PBEsol on HSE06 geometries run on diamond cubic silicon (space group Fd-3m), Fe interstitial defect (Fe_i), charge +1, spin 3/2, about C3v symmetry, nucleus: Si with 4 Si at 2.35 to 2.36 Å, 4.56 Å from the atom with the most spin, mean of 3 alike (remark: the isotropic part lacks core polarization) finished: isotropic ²⁹Si hyperfine coupling a = -2.85 MHz, axial ²⁹Si hyperfine coupling b (A∥ = a + 2b) = -0.61 MHz